Compound & Space group & Case & Method & Remark & Result \\
\hline
MoNi$_{2}$Cu & P4/mmm, No. 123 & - & rMS-RPBEl & - & DOS near E$_{F}$ (about ±0.2 eV) 0.724 states/eV per atom; average electron speed at the Fermi level 3.715 10⁵ m/s \\
AgAl$_{3}$ & Pmmn, No. 59 & - & GGA-PBEsol & - & DOS near E$_{F}$ (about ±0.2 eV) 0.300 states/eV per atom \\
V$_{2}$Pt$_{3}$Zn & P4/mmm, No. 123 & +1.6% biaxial strain in (110), no Poisson relaxation & r²SCAN & - & DOS near E$_{F}$ (about ±0.2 eV) 0.584 states/eV per atom; strain energy E$_{s}$ 10.88 meV/atom; mean in-plane normal stress in the tension-positive convention 7.392 GPa \\
ReIr$_{3}$ & P6$_{3}$/mmc, No. 194 & - & optB88-vdW & doubtful & DOS near E$_{F}$ (about ±0.2 eV) 0.799 states/eV per atom \\
TiPt$_{3}$ & Pmmn, No. 59 & fixed TiNi$_{3}$ cell & GGA-PBEsol & - & DOS near E$_{F}$ (about ±0.2 eV) 0.374 states/eV per atom \\
Y$_{4}$CoTe$_{3}$ & Cmmm, No. 65 & - & OFR2 & - & DOS near E$_{F}$ (about ±0.2 eV) 0.522 states/eV per atom \\
AuBiOSe & P4/nmm & - & GGA-PBEsol & - & DOS near E$_{F}$ (about ±0.2 eV) 0.062 states/eV per atom \\
InNbS$_{3}$ & P2$_{1}$/m, No. 11 & biaxially strained by +1% in the (100) plane & r²SCAN+rVV10 & - & DOS near E$_{F}$ (about ±0.2 eV) 0.203 states/eV per atom \\